* Zn-doped antipolar orthorhombic Pbca ZrO₂ with 3.12% Zn on the cation sites and 1.56% charge-compensating O vacancies on the O sites, in-plane cell vectors of the polar phase's (001) plane scaled by -2% biaxial strain, own orientation of lowest energy, one special quasi-random Zr₃₁ZnO₆₃ cell: r2SCAN+rVV10 average QTAIM atomic charge of Zn 1.37 e, average QTAIM atomic charge of Zr 2.69 e, average QTAIM atomic charge of O -1.34 e
* Zn-doped antipolar orthorhombic Pbca Hf₀.₅Zr₀.₅O₂ with 3.12% Zn on the cation sites and 1.56% charge-compensating O vacancies on the O sites, in-plane cell vectors of the polar phase's (001) plane scaled by 0% biaxial strain, own orientation of lowest energy, one special quasi-random Zr₁₆Hf₁₅ZnO₆₃ cell: r2SCAN+rVV10 average QTAIM atomic charge of Zn 1.38 e, average QTAIM atomic charge of Hf 2.73 e, average QTAIM atomic charge of Zr 2.69 e, average QTAIM atomic charge of O -1.35 e